1. OH-terminated α-cristobalite SiO$_{2}$(101) with 4.9 single Si-OH groups per nm², band of the bend of OH bonded to Si (mixed with the Si-O stretch of OH bonded to Si; motion of the slab's own bonds; the lower in wavenumber of 2 such; one mode per cell) at the reacting site after the step O-HfBr3* + H2O → O-HfBr2(OH)* + HBr (earlier: HfBr4 binds at O-H and loses Br as HBr), 1.6 nm² cell: rev-vdW-DF2 (remark: not checked against measurements; the product may have lower forms) per-cell infrared absorption intensity for light polarized normal to the surface 19 km/mol
2. hydroxylated α-Al$_{2}$O$_{3}$(1$\bar{1}$02) (4.1 terminal OH/nm², 4.1 bridging OH/nm²), band of the bend of OH bonded to three Al (the lower in wavenumber of 2 such; 4 modes per cell) at the reacting site before the step O-H* + HfCl4 → O-HfCl3* + HCl, 1.2 nm² cell: r²SCAN+rVV10 (remark: not checked against measurements) per-cell infrared absorption intensity for light polarized normal to the surface 44 km/mol
3. p(2×2)-O on Ru(0001) at a quarter monolayer in hcp hollows, band of the rock of CH3 bonded to N (mixed with the antisymmetric N-C stretch of CH3 bonded to N; the 3rd highest in wavenumber of 3 such; 2 modes per cell) at the reacting site after the step SiMe3(NMe2) → SiMe3* + NMe2*, 1.0 nm² cell: rev-vdW-DF2 (remark: not checked against measurements; the product may have lower forms) per-cell infrared absorption intensity for light polarized normal to the surface 0.2 km/mol
4. bare Ir(111), band of the symmetric Mo-O stretch of O bonded to Ir and Mo (one mode per cell) at the reacting site after the step MoO2Cl2 → MoO2Cl* + Cl*, 1.0 nm² cell: DFT (PBEsol) (remark: not checked against measurements; the product may have lower forms) per-cell infrared absorption intensity for light polarized normal to the surface 0.7 km/mol
5. amorphous InGaZnO4 with 6.9 OH per nm², band of the bend of OH bonded to Ga and W (the highest in wavenumber of 3 such; 2 modes per cell) at the reacting site after the step O-WF5* + H2O → O-WF4(OH)* + HF (earlier: WF6 binds at O-H and loses F as HF), 1.2 nm² cell: r²SCAN+rVV10 (remark: not checked against measurements; one small patch, and a learned potential made the glass; the product may have lower forms) per-cell infrared absorption intensity for light polarized normal to the surface 26 km/mol
6. β-Si$_{3}$N$_{4}$(10$\bar{1}$0) functionalized with NH$_{2}$ at 4.5/nm² and NH at 4.5/nm², band of the rock of CH3 bonded to Si (mixed with the antisymmetric Si-C stretch of CH3 bonded to Si; the 2nd highest in wavenumber of 3 such; 2 modes per cell) at the reacting site after the step N-H* + SiMe3(NMe2) → N-SiMe3* + HNMe2, 1.3 nm² cell: rev-vdW-DF2 (remark: not checked against measurements; the product may have lower forms) per-cell infrared absorption intensity for light polarized normal to the surface 5.7 km/mol
7. bare silicon (001) surface with a 2×1 reconstruction, band of the rock of GeH3 bonded to Si (mixed with the motion of the slab's own bonds; 2 modes per cell) at the reacting site after the step GeH4(g) → GeH3* + H* (at the two atoms of one dimer (bare Si and bare Si)), 2.4 nm² cell: rev-vdW-DF2 (remark: not checked against measurements; the product may have lower forms) per-cell infrared absorption intensity for light polarized normal to the surface 1.2 km/mol
8. pristine Cu(111) slab, band of the antisymmetric Ru-O stretch of O bonded to three Cu and Ru (mixed with the symmetric Cu-O stretch of O bonded to three Cu; antisymmetric Cu-O stretch of O bonded to three Cu and Ru; one mode per cell) at the reacting site after the step RuO4 → RuO3* + O*, 0.9 nm² cell: DFT (PBEsol) (remark: not checked against measurements; the product may have lower forms) per-cell infrared absorption intensity for light polarized normal to the surface 0.1 km/mol